Calculated properties

At the HSE06 hybrid DFT level, Pt in an interstitial position in Aurivillius-phase strontium bismuth tantalate [Cmc21, No. 36] (remark: this charge state isn't settled) shows a nearest-neighbour Pt–O distance, charge state +5 of 1.91 Å, a nearest-neighbour Pt–O distance, charge state +4 of 1.99 Å and a nearest-neighbour Pt–O distance, charge state +2 of 1.98 Å. According to DD-RSH-CAM, Ti-site Pt in tetragonal lead titanate [P4mm, No. 99] has a nearest-neighbour Pt–O distance, charge state +1 of 1.88 Å, a distance of the Pt atom from the lattice site, charge +1 of 0.46 Å, a nearest-neighbour Pt–O distance, charge state 0 of 1.94 Å, a distance of the Pt atom from the lattice site, charge 0 of 0.37 Å, a nearest-neighbour Pt–O distance, charge state -2 of 2.01 Å and a distance of the Pt atom from the lattice site, charge -2 of 0.28 Å. According to HSE06 hybrid DFT, W-site Pt in WO3 (tungsten trioxide) [P21/c, No. 14] (remark: this charge state isn't settled) has a nearest-neighbour Pt–O distance, charge state +4 of 1.89 Å, a distance of the Pt atom from the lattice site, charge +4 of 0.44 Å, a nearest-neighbour Pt–O distance, charge state +1 of 1.90 Å, a distance of the Pt atom from the lattice site, charge +1 of 0.22 Å, a nearest-neighbour Pt–O distance, charge state 0 of 1.89 Å and a distance of the Pt atom from the lattice site, charge 0 of 0.26 Å.